Simulation summary

CaV2Ga4 in I4/mmm, #139, (101) slab, 8.1 Å thick | PBEsol | surface energy: 1.52 J/m^2
K5AuCl4 in C2/m, #12 | LDA (remark: doubtful: it includes the strain energy of another functional's geometry) | ΔEf: -1.66 eV per atom
GeSi3 in P-4m2, (100) surface, 9.7 Å film, hydrogen-capped | r²SCAN | calculated energy band gap: 1.22 eV
MgPbSe2 in C2/m, #12, P_Se defect (next to 3 Mg and 3 Pb), 1 in every 16 substituted | r²SCAN | substitutional energy: 2.08 eV
Al6Ge5 in R-3c, #167, Sn_Al defect, 1 in every 24 substituted | PBEsol | substitutional energy: 0.69 eV
Ta3W5C3N5 in Pm, neutral N vacancy (site 1 of 5), 32-atom cell | HSE06 | density of states within about 0.4 eV of the Fermi energy: 0.332 states/eV per atom
Pt3Ni4 in R3m, #160, Fe_Ni defect (site 3 of 4), 6.25% Fe doping | r²SCAN | density of states within about 0.4 eV of the Fermi energy: 0.865 states/eV per atom | spin polarisation in the vicinity of the Fermi level: -58.21 % | total magnetization of the cell: 18.27 μB | highest spin moment of any atom: 3.197 μB
U2SiGeO8 in I-4, #82 | PBEsol | calculated widest gap in the density of states around EF: 2.635 eV | calculated E_gap (HOMO-LUMO): 0.000 eV
TiAu2 in I4/mmm, Mg substituting for Ti, 11.1% Mg | PBEsol | density of states within about 0.4 eV of the Fermi energy: 0.610 states/eV per atom | spin polarisation in the vicinity of the Fermi level: 8.12 % | total magnetization of the cell: 1 μB | highest spin moment of any atom: 0.183 μB
CsKLaBiSe4 in P2/m | HSE06 | hole effective mass (harmonic mean over directions): 0.711 m₀ | mixing energy relative to Cs2LaBiSe4 and K2LaBiSe4 in the P2/m structure: 19.97 meV/atom
Bi2I5Br in P1 | HSE06+D3(BJ) | me*: 0.49 m₀
La2Ni2GeSi in P-6m2, #187, (11-20) slab, 6.1 Å thick | HISS | density of states within about 0.2 eV of the Fermi energy: 0.677 states/eV per atom
Co2Ga3 in P-3m1, #164 | r²SCAN | density of states within about 0.4 eV of the Fermi energy: 0.743 states/eV per atom
Ag2BiInS4 in Pmn21, #31 | LDA | calculated widest gap in the density of states around EF: 0.994 eV | calculated E_gap (HOMO-LUMO): 0.994 eV
Y2AgZn3Ga4 in P-4m2, #115, In_Zn defect (4-fold site), 1 in every 12 substituted | r2SCAN-L | density of states within about 0.4 eV of the Fermi energy: 0.329 states/eV per atom
CaMn7O12 in Im-3 | r²SCAN (remark: not the ground state) | density of states within about 0.4 eV of the Fermi energy: 0.150 states/eV per atom | spin polarisation in the vicinity of the Fermi level: 99.84 % | highest spin moment of any atom: 3.559 μB
W2Mo2Si6GeC9 in R3m, middle pair | HSE06 | density of states within about 0.4 eV of the Fermi energy: 0.242 states/eV per atom
MgPd5Ag4 in P4/mmm, (110) surface, 6.7 Å film | HSE06 | calculated energy band gap: 0.00 eV
alpha-Rb2Te, (010) slab, 8.2 Å thick | HSE06 | valence band maximum below the vacuum level: 3.70 eV; vs lab value: Rb2Te (phase not stated): ionisation energy 3.7 eV (photoemission threshold)
Mn2NiO8, two-dimensional (2D) nanosheet | r²SCAN | valence band maximum below the vacuum level: 8.21 eV
Cs2RhF4Cl2 in I4/mmm, (100) surface, 13.8 Å film | PBEsol | surface energy: 0.13 J/m^2
In3Ga2PSb4 in Imm2, #44 | PET-OMAD-S (machine-learned potential) | elastic-constant Debye temperature TD: 215.5 K
CdZn3O4 in Pm, neutral Zn vacancy (site 1 of 6), 32-atom cell | r2SCAN+D3(BJ) | total magnetization of the cell: 1.987 μB | highest spin moment of any atom: 0.448 μB
Pt2Cu in P63/mmc, #194, (0001) slab, 19.7 Å thick | HSE06 | calculated energy band gap: 0.00 eV
InGa3P2As2 in R3m, #160, Se_P defect (next to 3 Ga and 1 In), 1 in every 8 substituted | HSE06 | calculated widest gap in the density of states around EF: 0.694 eV | calculated E_gap (HOMO-LUMO): 0.000 eV
AgIn2SbTe2 in Cmc21, #36, (010) slab, 11.8 Å thick | r2SCAN+D4 (remark: doubtful: it includes the strain energy of another functional's geometry) | surface energy: 0.30 J/m^2
Ag2Al in P-62m, neutral Al interstitial, 27-atom cell, Al-rich | PBEsol | energy of formation: 3.32 eV
MoRh3Al2 in P4/mmm, (110) surface, 8.1 Å film | r²SCAN | work function Φ: 4.70 eV
VNiGa2 in P4/mmm, #123 | HSE06 (remark: doubtful: it includes the strain energy of another functional's geometry) | ΔEf: -0.39 eV per atom
La2IrGe3 in P6/mmm, #191, Hf_La defect (next to 12 Ge), 1 in every 8 substituted | PBEsol | substitutional energy: 2.10 eV
Rb6Tl3As2P in C2, #5 | vdW-DF3-opt1 | ΔEf: -0.30 eV per atom
Li5NbO5 in C2/c, neutral O vacancy (site 3 of 3), 44-atom cell | LC-ωPBE | calculated E_gap (HOMO-LUMO): 6.125 eV